First-principles data

bare Si(100), with buckled dimers (p(2×2)), surface Si atom (bonded to 3 Si, and to O of the adsorbate; 0.3 Å below the adsorbate-free surface's top heavy atom) beside the adsorbed product of the step MoO2Cl2 → MoO2Cl* + Cl*, coverage 0.85 per nm² / PBEsol ΔSCF on r2SCAN+rVV10 geometries (remark: its lab check passed, but had no case like this; the product may have lower forms; less sure, as electrons probably drifted into a level that the hole pulls down) / core-level Si 2p3/2 binding energy (from the vacuum level of the adsorbate-free surface, calibrated to one measured line): 105.14 eV / core-level Si 2p3/2 binding-energy shift (relative to the substrate's own line): 0.80 eV
α-cristobalite SiO₂(101) with 4.9 Q³ silanols/nm², Si atom (in C2H9N2Si; bonded to N and 2 C, and to O of the surface) of the adsorbed product of the step O-SiMe2(NMe2)* + N2H4 → O-SiMe2(NHNH2)* + HNMe2 (earlier: SiMe2(NMe2)2 binds at O-H and loses NMe2 as HNMe2), adsorbed at an areal density of 0.61/nm² / r2SCAN ΔSCF on r2SCAN+rVV10 geometries (remark: its lab check passed, but had no case like this; the product may have lower forms) / core-level Si 2p3/2 binding energy (from the vacuum level of the adsorbate-free surface, calibrated to one measured line): 106.95 eV / core-level Si 2p3/2 binding-energy shift (relative to the substrate's own line): -1.70 eV / initial-state part of the Si 2p3/2 shift (relative to the substrate's own line): -1.49 eV / final-state (screening) part of the Si 2p3/2 shift (relative to the substrate's own line): -0.21 eV
pristine NiSi(010) in the Pnma setting with b as the smallest lattice parameter, surface Si atom (bonded to 4 Ni and Si, and to C of the adsorbate; level with the adsorbate-free surface's top heavy atom) beside intact adsorbed HCOOH, adsorbed at an areal density of 0.89/nm² / PBEsol ΔSCF on r2SCAN+rVV10 geometries (remark: its lab check passed, but had no case like this; the thin slab distorts; the surface is metastable, as it has a lower form) / core-level Si 2p3/2 binding energy (from the Fermi level, calibrated to one measured line): 99.41 eV / core-level Si 2p3/2 binding-energy shift (relative to the substrate's own line): -0.35 eV
clean Si-Co-Si trilayer-terminated CoSi₂(111), surface Si atom (bonded to 3 Co and 3 Si, and to O and C of the adsorbate; 0.2 Å below the adsorbate-free surface's top heavy atom) beside reacted Co2(CO)8 (split into 2 × C4CoO4 (on Co and Si)), adsorbed at an areal density of 0.91/nm² / PBEsol ΔSCF on r2SCAN+rVV10 geometries (remark: its lab check passed, but had no case like this; other products may be lower) / core-level Si 2p3/2 binding energy (from the Fermi level, calibrated to one measured line): 100.23 eV / core-level Si 2p3/2 binding-energy shift (relative to the substrate's own line): 0.65 eV